HSE06 predicts that AgPt4 (C2/m, #12) has a volume of 15.5 Å³ per atom. LDA gives SnHg2GeAs4 (I-4, #82) a volume of 25.9 Å³ per atom. optB88-vdW gives Pb2GeSn (Pmm2, #25) (under an applied pressure of 1.5 GPa) a volume of 35.2 Å³ per atom. PET-OMat-S (machine-learned potential) predicts that Ir2Si (Fm-3m, #225) (remark: without LO-TO splitting) has a top optical phonon of 352 cm⁻¹. MACE-MPA-0 (machine-learned potential) predicts that NbAlPb2O6 (Fm-3m, #225) has an energy of formation of -2.25 eV per atom. PBEsol gives Si7C (Pmm2, #25) (-2.4% [010] uniaxial strain) (remark: without LO-TO splitting) a top optical phonon of 714 cm⁻¹. optB88-vdW gives AuKICl (Cm, #8) an energy of mixing from KAuCl2 and KAuI2 in the R-3m structure of -0.273 meV/atom. rVV10 predicts that Mo4S3SeTe4 (P3m1, #156) (under biaxial strain of +0.8% in the (0001) plane) (remark: without LO-TO splitting) has a top optical phonon of 397 cm⁻¹.